| Crystal | System | Theory | Remark | Result |
|---|---|---|---|---|
| gas-phase reaction between SiHCl3 and GeH3 yielding SiHCl2 and GeH3Cl by abstraction | - | transition-state theory with Eckart tunneling on r²SCAN-D4//ωB97X-D3(BJ) | - | base-10 logarithm of the limiting high-pressure rate constant k_∞ in cm³ molecule⁻¹ s⁻¹ at 100 °C -22.1; base-10 logarithm of the limiting high-pressure rate constant k_∞ in cm³ molecule⁻¹ s⁻¹ at 200 °C -20.0; base-10 logarithm of the limiting high-pressure rate constant k_∞ in cm³ molecule⁻¹ s⁻¹ at 300 °C -18.7; base-10 logarithm of the limiting high-pressure rate constant k_∞ in cm³ molecule⁻¹ s⁻¹ at 400 °C -17.7 |
| substitutional Ge at the Si site 2.1 Å below the Sc-terminated ScSi(010) surface | cell axes ordered c < a < b | BEEF-vdW on rescaled rev-vdW-DF2 geometries | the same calculation in rev-vdW-DF2 missed its lab check on pure metals; run without spin, though it may be magnetic; reference state: run without spin, though it may be magnetic | segregation energy ΔE_seg referenced to a like site 5.4 Å beneath the surface (negative values favour this site) -0.01 eV |
| a bilayer of HfSSe (Se-Hf-S from the bottom) on ZrS2 sliding from AbC AcB to AbC BaC stacking | sites lettered from the bottom, anions in capitals, strained to a common lattice | optB86b-vdW | not checked against measurements; sensitive to the choice of valence shells | interlayer binding energy per area in AbC AcB stacking 21.27 meV/Å²; activation energy for interlayer sliding from AbC AcB stacking 14.97 meV per unit cell; sliding barrier per area out of AbC AcB stacking 1.289 meV/Å²; activation energy for interlayer sliding from AbC BaC stacking 9.56 meV per unit cell; maximum lateral shear stress between the layers, starting from AbC AcB stacking 285 MPa |
| hydroxylated m-HfO2(-111) with 2.3 terminal and 2.3 bridging OH groups per nm² | reaction O-Hf(C5H5)(NMe2)2* + O → O-HfO(C5H5)(NMe2)* + NMe2 (ligand's substitution by a radical; following O-H* + HfCp(NMe2)3 → O-Hf(C5H5)(NMe2)2* + HNMe2; the grafted Hf is bonded to two O of the surface), surface supercell of 1.31 nm² | r²SCAN+rVV10 | not checked against measurements; other bonds change too | reaction energy with both reactants and products at infinite separation -2.64 eV |
| Rh atom inserted into amorphous Y2Si2O7 | q = 0, ensemble mean over amorphous models, lowest-energy site in each | DFT-r2SCAN | not checked against measurements; a learned potential made the glass | dissolution energy relative to bulk Rh 3.05 eV; E_sol (ref. free Rh atom) -2.35 eV |
| interstitial O near the interface of amorphous HfO2 on amorphous InGa3Zn2O8 | 0.2 Å into the amorphous InGa3Zn2O8 from interface 1, bonded to 1 Hf + 1 O + 1 Zn at charge 0, bonded to 1 Hf + 1 In + 1 Zn at charge -2, Fermi level at the VBM of amorphous InGa3Zn2O8, against O2 molecules | DFT-HSE06 | one site in one model; includes a wider rearrangement of the stack; the defect moves or rebonds away from this site; not converged with the cell's size; its depth differs with its charge; not checked against measurements | E_f (q = -2) 4.98 eV |
| aqueous cleavage of the Si-C bond of SiF3-CH2OH (a cluster model of a low-k film, as made or after a plasma) by acid hydrolysis with H3O⁺ | extra explicit waters: 3, etchant: 1 M, mechanism: associative | r²SCAN-D4/SMD//B3LYP-D4 | this method missed its lab check; probably too high, as the hydronium must stay beside the bond | ΔG‡ at 25 °C (maximum rise in G from the reactants or any prior minimum) 145.2 kJ mol⁻¹; log10 of the per-bond transition state theory rate in s⁻¹ at 25 °C in 1 M etchant -12.7 |
| SiO2 (nitrided) on SiC (4H polytype, (11-20) plane) | O atom (bonded to 2 Si at 1.59 to 1.74 Å with an angle of 128°; 2.2 Å from the defect's centre; 4.0 Å into the amorphous SiO2 from the interface) at interstitial H (charge -1; 3.5 Å into the amorphous SiO2 from the interface) in a stack | HSE06 ΔSCF | atoms' shifts narrowly missed their lab check; one small model of the interface | ΔE_B(O 1s) relative to the same atom in the defect-free system -2.46 eV |
| wurtzite AlN with Be on 16.7% of the cation sites and Zr on 16.7% of the cation sites | stress-free, one quasi-random Al32Be8Zr8N48 cell, uniform polarization reversal through the layered hexagonal structure | r²SCAN+rVV10 | - | saddle-point volume per cation site 20.63 Å³; c/a ratio at the saddle point 1.314; calculated band-gap energy (at the transition state) 0.8 eV |
| reaction Al(N(CH3)2)3* → Al(N(CH3)2)2* + N(CH3)2* on Al-terminated θ-CuAl2(001) precovered with 8.2 Cl per nm² | A = 1.83 nm² | harmonic transition-state theory on optB88-vdW//rev-vdW-DF2 | the same calculation in rev-vdW-DF2 missed its lab check on clean surfaces' barriers; the surface itself rearranges; the layer rearranges into a higher form than its reference, and a lower one may exist; getting through the layer probably has a higher barrier; only an estimate, as no saddle converged; may be too fast, as any rise to the separated fragments isn't counted | log10 k_f(200 °C) in s⁻¹ -5.3; log10 k_f(300 °C) in s⁻¹ -3.0; log10 k_f(400 °C) in s⁻¹ -1.3; common logarithm of the reaction probability per surface collision from the gas phase at 300 °C, layer blocking not included -11.8 |
| Al2O3 on Ga-terminated GaSb(001) | O atom (bonded to 3 Al at 1.71 to 1.86 Å; 6.0 Å into the amorphous Al2O3 from the interface) in a stack | HSE06 ΔSCF | atoms' shifts narrowly missed their lab check; one small model of the interface | O 1s BE shift (reference: mean peak position inside the amorphous Al2O3 film) -0.29 eV |
| zinc blende gallium phosphide | O_P-Zn_Ga, charge 0, atom: P with 1 Zn at 2.29 Å and 3 Ga at 2.34 to 2.36 Å, 2.3 Å from the defect | HSE06 ΔSCF on r²SCAN geometries | such values missed their lab check, which had only other elements; one k-point can split like atoms by about 0.3 eV | P 2p binding energy shift with respect to the pristine bulk -0.26 eV |